Simulation summary

At the GGA-PBEsol level, In3GaP4 (space group P-43m) shows a unit-cell edge length a of 5.767 Å, a density ρ of 4.659 g/cm^3, a mean nearest-neighbour distance of 2.443 Å, a distance from phosphorus to the closest atom in its first coordination shell of 2.387 Å and a longest P–X distance (X = first-shell neighbor) of 2.536 Å.

At the GGA-PBEsol level, Fe2PdNi (space group P3m1) (at 15 GPa) (remark: doubtful: a reported test of magnetic order or of stability may not show what is said of it) shows a magnetization M of 0.3 μB/atom.

At the GGA-PBEsol level, monoclinic AlAs3In2 (space group Cm, No. 8) (Imm2 order) (remark: doubtful: the gap is so narrow that the bands may be crossed or inverted) shows a calculated Eg of 0.1 eV.

According to PET-OMat-S (machine-learned potential), tetragonal Co2NiSi6 (space group I4/mmm, No. 139) (+2% biaxial strain in the (001) plane) has an energy relative to the unstrained structure of 5.535 meV/atom and an average in-plane stress (σxx + σyy)/2 (tensile > 0) of 3.448 GPa.

According to optB88-vdW, Li3Ti8O16 (space group P-4m2) (+3% uniaxial strain along [001], other dimensions held) has an electronic density of states near the Fermi level (within about 0.4 eV) of 0.296 states/eV per atom.

According to SCAN, hexagonal MoSe2Te2W (space group P-6m2, No. 187) (remark: doubtful) has a hole conductivity effective mass (directional harmonic mean) of 0.556 mₑ.

At the rigid-ion Morse (force field) level, rhombohedral ordered Mg0.5Zn0.5O (space group R-3m, No. 166) shows a G_VRH of 106.8 GPa, an E_VRH of 267.1 GPa and a relative energy vs. the Pmn21 polymorph of -122.7 meV/atom.

According to PET-MAD-S 1.6 (machine-learned potential), In4PAs2Sb (space group R3m) has a G_VRH of 24.58 GPa, an E_VRH of 64.03 GPa, an elastic stiffness constant C11 of 90.59 GPa, an elastic stiffness constant C12 of 37.84 GPa, an elastic stiffness constant C13 of 31.86 GPa and an elastic stiffness constant C33 of 102.3 GPa.